Computed values

formula, symmetry, case, functional, remark, result
Si, -, "selenium-oxygen pair (Se(Si)–O(i)), lowest-energy configuration for each charge state", HSE06, -, "change in defect formation energy at -1.5% volumetric strain under hydrostatic deformation, charge state 0 137 meV; change in defect formation energy at +1.5% volumetric strain under hydrostatic deformation, charge state 0 -138 meV; ΔEf at -2% biaxial strain in the (001) plane, lowest-energy defect orientation, q = 0 90 meV; ΔEf at +2% biaxial strain in the (001) plane, lowest-energy defect orientation, q = 0 -323 meV; change in defect formation energy at -1% strain under uniaxial stress along [110] for charge state 0, most favorable orientation 6 meV; change in defect formation energy at +1% strain under uniaxial stress along [110] for charge state 0, most favorable orientation -119 meV"
monoclinic HfO2, P21/c, "S on O's site next to W on Hf's site, in its lowest form at each charge", HSE06, the supercell may bias an open shell's anisotropy; not checked against measurements, "change in defect formation energy at -1.5% volumetric strain under hydrostatic deformation, charge state 0 17 meV; change in defect formation energy at +1.5% volumetric strain under hydrostatic deformation, charge state 0 -42 meV; ΔE_form (-2% biaxial strain, (001) plane, q = 0) 497 meV; ΔE_form (+2% biaxial strain, (001) plane, q = 0) -456 meV; change in defect formation energy at -1% strain under uniaxial stress along [100], charge state 0 11 meV; change in defect formation energy at +1% strain under uniaxial stress along [100], charge state 0 -19 meV"
4H-SiC, -, "scandium-carbon pair (Sc(Si)–C(i)), lowest-energy configuration for each charge state", HSE06, not checked against measurements, "change in charged-state formation energy at EF = VBM, q = +1, hydrostatic ΔV/V = -1.5% 423 meV; change in charged-state formation energy at EF = VBM, q = +1, hydrostatic ΔV/V = +1.5% -414 meV; change in defect formation energy at -2% biaxial strain in the (001) plane for charge state +1, with the Fermi level at the VBM 1547 meV; change in defect formation energy at +2% biaxial strain in the (001) plane for charge state +1, with the Fermi level at the VBM -1374 meV; formation energy at -1% strain under [100] uniaxial stress relative to the unstrained crystal, charge state +1, energetically most favourable orientation, Fermi level at the valence band maximum 281 meV; formation energy at +1% strain under [100] uniaxial stress relative to the unstrained crystal, charge state +1, energetically most favourable orientation, Fermi level at the valence band maximum -306 meV"
ZnO, -, "lithium-sodium pair (Li(Zn)–Na(Zn)), lowest-energy configuration for each charge state", HSE06, the pair may not be bound; not checked against measurements, "change in charged-state formation energy at EF = VBM, q = -2, hydrostatic ΔV/V = -1.5% 23 meV; change in charged-state formation energy at EF = VBM, q = -2, hydrostatic ΔV/V = +1.5% -36 meV; change in defect formation energy at -2% biaxial strain in the (001) plane for charge state -2, with the Fermi level at the VBM 8 meV; change in defect formation energy at +2% biaxial strain in the (001) plane for charge state -2, with the Fermi level at the VBM -86 meV; formation energy at -1% strain under [100] uniaxial stress relative to the unstrained crystal, charge state -2, energetically most favourable orientation, Fermi level at the valence band maximum -30 meV; formation energy at +1% strain under [100] uniaxial stress relative to the unstrained crystal, charge state -2, energetically most favourable orientation, Fermi level at the valence band maximum -41 meV"
α-Al2O3, R-3c, "Si on Al's site next to Si on Al's site, in its lowest form at each charge", HSE06, the pair may not be bound; not checked against measurements, "change in charged-state formation energy at EF = VBM, q = +2, hydrostatic ΔV/V = -1.5% -102 meV; change in charged-state formation energy at EF = VBM, q = +2, hydrostatic ΔV/V = +1.5% 99 meV; change in defect formation energy at -2% biaxial strain in the (001) plane for charge state +2, with the Fermi level at the VBM -122 meV; change in defect formation energy at +2% biaxial strain in the (001) plane for charge state +2, with the Fermi level at the VBM 546 meV; formation energy at -1% strain under [100] uniaxial stress relative to the unstrained crystal, charge state +2, energetically most favourable orientation, Fermi level at the valence band maximum -22 meV; formation energy at +1% strain under [100] uniaxial stress relative to the unstrained crystal, charge state +2, energetically most favourable orientation, Fermi level at the valence band maximum 96 meV"
cubic Y2O3, Ia-3, "Sc on Y's site, in its lowest form at each charge", HSE06, the supercell may bias an open shell's anisotropy; not checked against measurements, "change in charged-state formation energy at EF = VBM, q = -1, hydrostatic ΔV/V = -1.5% -64 meV; change in charged-state formation energy at EF = VBM, q = -1, hydrostatic ΔV/V = +1.5% 59 meV; formation energy relative to the unstrained crystal at -2% biaxial strain in the (001) plane, most stable orientation, defect charge -1, Fermi energy at the valence band edge -113 meV; formation energy relative to the unstrained crystal at +2% biaxial strain in the (001) plane, most stable orientation, defect charge -1, Fermi energy at the valence band edge 30 meV; formation energy at -1% strain under [110] uniaxial stress relative to the unstrained crystal, charge state -1, energetically most favourable orientation, Fermi level at the valence band maximum -41 meV; formation energy at +1% strain under [110] uniaxial stress relative to the unstrained crystal, charge state -1, energetically most favourable orientation, Fermi level at the valence band maximum -12 meV"
monoclinic ZrO2, P2_1/c, "chlorine-fluorine pair (Cl(O)–F(i)), lowest-energy configuration for each charge state", HSE06, the supercell may bias an open shell's anisotropy; not checked against measurements, "change in charged-state formation energy at EF = VBM, q = -1, hydrostatic ΔV/V = -1.5% 193 meV; change in charged-state formation energy at EF = VBM, q = -1, hydrostatic ΔV/V = +1.5% -171 meV; change in defect formation energy at -2% biaxial strain in the (001) plane for charge state -1, with the Fermi level at the VBM 473 meV; change in defect formation energy at +2% biaxial strain in the (001) plane for charge state -1, with the Fermi level at the VBM -354 meV; change in defect formation energy at -1% strain under uniaxial stress along [100], charge state -1, Fermi level at the VBM 44 meV; change in defect formation energy at +1% strain under uniaxial stress along [100], charge state -1, Fermi level at the VBM -46 meV"
wurtzite GaN, P63mc, "F on N's site next to Sn on Ga's site, in its lowest form at each charge", HSE06, the pair may not be bound; not checked against measurements, "change in charged-state formation energy at EF = VBM, q = +3, hydrostatic ΔV/V = -1.5% 274 meV; change in charged-state formation energy at EF = VBM, q = +3, hydrostatic ΔV/V = +1.5% -270 meV; change in defect formation energy at -2% biaxial strain in the (001) plane for charge state +3, with the Fermi level at the VBM 848 meV; change in defect formation energy at +2% biaxial strain in the (001) plane for charge state +3, with the Fermi level at the VBM -444 meV; formation energy at -1% strain under [100] uniaxial stress relative to the unstrained crystal, charge state +3, energetically most favourable orientation, Fermi level at the valence band maximum 254 meV; formation energy at +1% strain under [100] uniaxial stress relative to the unstrained crystal, charge state +3, energetically most favourable orientation, Fermi level at the valence band maximum -39 meV"